{"compound": "Mo(C6H6)(ads) on O-precovered Mo(110) with an O areal density of 8.0 × 10^14 cm⁻²", "system": "slab cell with a surface area of 1.12 nm²", "method": "rev-vdW-DF2", "remark": "this method missed its lab check on clean surfaces", "formation energy (against Mo(s), CH4(g) and H2(g)) [eV]": 5.79}
{"compound": "gas-phase dissociative ionization e⁻ + CH2SiMe3 → CH3Si(CH2)CH3⁺ + CH3 + 2 e⁻", "system": "parent molecule: trimethylsilylmethyl radical", "method": "CCSD(T)//ωB97X-D3(BJ)", "remark": "not checked against measurements", "thermochemical threshold energy at 0 K [eV]": 10.08}